With r²SCAN, we obtain for oxygen impurity at the Σ5 (210)[001] symmetric tilt boundary in fcc rhodium (areal solute density 1.24 atoms/nm²) (remark: this method missed its lab check) a most negative segregation energy among the sites, from the most stable site in bulk Rh (negative = attractive) of -1.50 eV.